First-principles data

1. cubic Al₈SbAs₇ (space group F4̄3m, no. 216), chlorine dopant on an arsenic site (Cl(As)), ordered alloy, Wyckoff 24g, coordinated by 4 Al at an average 2.47 Å, chemical potentials set to the elemental phases (all Δμ = 0): HSE06 (remark: not checked against measurements) E_form (EF at midgap) 1.00 eV, stable charge state q at midgap EF 2 e, E_form at the VBM (q = +2) -0.66 eV, E_form at the VBM (q = 0) 1.17 eV
2. rhombohedral Sb₂Te₃ (space group R3̄m, no. 166), selenium dopant on a tellurium site (Se(Te)), Wyckoff site 3a, coordination number 6 with Sb ligands, mean distance 3.17 Å, each chemical potential equal to the energy per atom of the pure element: rev-vdW-DF2 with HSE06 band edges (remark: an unsure finite-size correction; not checked against measurements) E_form (EF at midgap) -0.21 eV, stable charge state q at midgap EF 0.00 e
3. CdTe, cobalt dopant on a cadmium site (Co(Cd)), μi = μi(pure element) for every species: HSE06 (remark: a hybrid suits this metal reservoir poorly; not checked against measurements) E_form (EF at midgap) 0.22 eV, stable charge state q at midgap EF 0.00 e, E_form at the VBM (q = 0) 0.22 eV
4. GaSb, cadmium dopant on a gallium site (Cd(Ga)), μi = μi(pure element) for every species: HSE06 (remark: an unsure finite-size correction; not checked against measurements) E_form (EF at midgap) 0.56 eV, stable charge state q at midgap EF -1 e, E_form at the VBM (q = 0) 0.89 eV, E_form at the VBM (q = -1) 1.00 eV
5. monoclinic ScAl₇N₈ (space group Cm, no. 8), selenium dopant on a nitrogen site (Se(N)), ordered alloy, Wyckoff position 2a, coordinated by 4 Al at an average distance of 1.94 Å, chemical potentials referenced to the elemental phases: rev-vdW-DF2 with HSE06 band edges (remark: not converged with the cell's size; not checked against measurements) E_form (EF at midgap) 2.64 eV, stable charge state q at midgap EF 1 e
6. Bi3SbTe6 (space group R-3m), interstitial O, an ordered alloy, with the pure elements as reservoirs: r2SCAN+rVV10 with HSE06 band edges (remark: a lower state may be missing; not checked against measurements) E_form (EF at midgap) -0.75 eV, stable charge state q at midgap EF 0.00 e
7. monoclinic InAl₇N₈ (space group Cm, no. 8), palladium dopant on an aluminum site (Pd(Al)), ordered alloy, Wyckoff position 2a, coordinated by 4 N at an average distance of 1.91 Å, chemical potentials referenced to the elemental phases: r2SCAN with HSE06 band edges (remark: not checked against measurements) E_form (EF at midgap) 7.04 eV, stable charge state q at midgap EF 0.00 e
8. α-GeSe (space group Pnma), Bi on Se's site, with the pure elements as reservoirs: r2SCAN+rVV10 with HSE06 band edges (remark: not checked against measurements) E_form (EF at midgap) 1.70 eV, stable charge state q at midgap EF -1 e
9. triclinic Ge₄Se₃S (space group P1̄, no. 2), lead dopant on a germanium site (Pb(Ge)), ordered alloy, Wyckoff site 2i with 1 S and 2 Se neighbors at an average distance of 2.53 Å, chemical potentials of the pure elements: HSE06 (remark: not checked against measurements) E_form (EF at midgap) -0.60 eV, stable charge state q at midgap EF 0.00 e, E_form at the VBM (q = 0) -0.60 eV
10. cubic GaAl₃P₄ (space group P4̄3m, no. 215), lithium dopant on an aluminum site (Li(Al)), atomically ordered alloy, each species in equilibrium with its pure elemental phase: r2SCAN with HSE06 band edges (remark: not checked against measurements) E_form (EF at midgap) 2.19 eV, stable charge state q at midgap EF -2 e
11. wurtzite CdS (space group P63mc), Re on Cd's site, with the pure elements as reservoirs: rev-vdW-DF2 with HSE06 band edges (remark: not checked against measurements) E_form (EF at midgap) 3.37 eV, stable charge state q at midgap EF 1 e
12. CuAu-ordered GaAlAs2 (space group P-4m2), I on As's site, an ordered alloy, with the pure elements as reservoirs: HSE06 (remark: not checked against measurements) E_form (EF at midgap) 1.87 eV, stable charge state q at midgap EF 2 e, E_form at the VBM (q = +2) 0.03 eV, E_form at the VBM (q = 0) 2.94 eV
13. GaAlSb2 (space group P-4m2), Cd on Ga's site, an ordered alloy, with the pure elements as reservoirs: HSE06 (remark: not checked against measurements) E_form (EF at midgap) 0.55 eV, stable charge state q at midgap EF -1 e, E_form at the VBM (q = 0) 0.94 eV, E_form at the VBM (q = -1) 1.10 eV
14. Si2CN4 (space group Aea2), Be on C's site, with the pure elements as reservoirs: r2SCAN with HSE06 band edges (remark: not converged with the cell's size; not checked against measurements) E_form (EF at midgap) 2.06 eV, stable charge state q at midgap EF -1 e
15. c-BAs, vanadium dopant on a boron site, μi = μi(pure element) for every species: r2SCAN with HSE06 band edges (remark: not checked against measurements) E_form (EF at midgap) 2.97 eV, stable charge state q at midgap EF 0.00 e
16. Al7BN8 (space group Cm), Li on B's site, an ordered alloy, with the pure elements as reservoirs: HSE06 (remark: not checked against measurements) E_form (EF at midgap) 0.40 eV, stable charge state q at midgap EF -2 e, E_form at the VBM (q = +4) 1.99 eV, E_form at the VBM (q = 0) 3.43 eV, E_form at the VBM (q = -1) 4.10 eV, E_form at the VBM (q = -2) 5.45 eV
17. Mg3CdTe4 (space group P-43m), Pb on Cd's site, an ordered alloy, with the pure elements as reservoirs: HSE06 (remark: not checked against measurements) E_form (EF at midgap) 1.07 eV, stable charge state q at midgap EF 0.00 e, E_form at the VBM (q = +2) 0.06 eV, E_form at the VBM (q = +1) 0.29 eV, E_form at the VBM (q = 0) 1.07 eV
18. rhombohedral Bi2Se3 (space group R-3m), As on Se's site, on the 6c site with 3 Bi neighbours at a mean 2.85 Å, with the pure elements as reservoirs: r2SCAN+rVV10 with HSE06 band edges (remark: not checked against measurements) E_form (EF at midgap) 1.24 eV, stable charge state q at midgap EF -1 e
19. cubic Ga₃AlP₄ (space group P4̄3m, no. 215), ruthenium dopant on an aluminum site (Ru(Al)), atomically ordered alloy, each species in equilibrium with its pure elemental phase: HSE06 (remark: a hybrid suits this metal reservoir poorly; not checked against measurements) E_form (EF at midgap) 2.29 eV, stable charge state q at midgap EF 0.00 e, E_form at the VBM (q = +1) 1.25 eV, E_form at the VBM (q = 0) 2.29 eV, E_form at the VBM (q = -1) 3.70 eV, E_form at the VBM (q = -2) 5.67 eV
20. monoclinic BiSbTe₃ (space group P2/m, no. 10), fluorine dopant on a tellurium site (F(Te)), ordered alloy, 1e site, 2Sb+4Bi neighbours, mean bond 3.23 Å, μi set to the pure elemental phases: HSE06 (remark: an unsure finite-size correction; not checked against measurements) E_form (EF at midgap) -1.93 eV, stable charge state q at midgap EF 1 e, E_form at the VBM (q = +1) -2.24 eV, E_form at the VBM (q = -1) -1.28 eV
21. rhombohedral BaTiO3 (space group R3m), Rh on Ba's site, with the pure elements as reservoirs: HSE06 (remark: a hybrid suits this metal reservoir poorly; not checked against measurements) E_form (EF at midgap) 6.79 eV, stable charge state q at midgap EF 1 e, E_form at the VBM (q = +3) 3.33 eV, E_form at the VBM (q = +2) 3.79 eV, E_form at the VBM (q = +1) 4.71 eV, E_form at the VBM (q = 0) 7.09 eV
22. C-type Sc₂O₃, nickel dopant on a scandium site (Ni(Sc)), Wyckoff site 8a, coordination number 6 with O ligands, mean distance 2.12 Å, each chemical potential equal to the energy per atom of the pure element: rev-vdW-DF2 with HSE06 band edges (remark: not checked against measurements) E_form (EF at midgap) 7.42 eV, stable charge state q at midgap EF -1 e
23. FeSi-type RuSi (space group P2₁3, no. 198), gold at an interstitial site (Auᵢ), μi = μi(pure element) for every species: r2SCAN with HSE06 band edges (remark: an unsure finite-size correction; a lower state may be missing; not checked against measurements) E_form (EF at midgap) 6.78 eV, stable charge state q at midgap EF 1 e
24. Al4Sb3As (space group P-43m), Ir on Al's site, an ordered alloy, with the pure elements as reservoirs: HSE06 (remark: a lower state may be missing; a hybrid suits this metal reservoir poorly; not checked against measurements) E_form (EF at midgap) 2.08 eV, stable charge state q at midgap EF 0.00 e, E_form at the VBM (q = +1) 1.71 eV, E_form at the VBM (q = 0) 2.08 eV